DFT results

r2SCAN+rVV10 gives BaLa$_{2}$Te$_{4}$ in Pnma, no. 62 a bulk over shear modulus of 1.96, a longitudinal sound speed of 3.33 km/s, a transverse sound speed of 1.84 km/s, a mean sound speed of 2.05 km/s, a Debye temperature of 182 K and a minimum lattice thermal conductivity of 0.35 W/(m K).
r2SCAN gives NbPt$_{14}$Zn in P4/mmm, no. 123 a nearest neighbours (Nb–Pt) of 2.75 Å, a nearest neighbours (Pt–Pt) of 2.75 Å and a nearest neighbours (Pt–Zn) of 2.75 Å.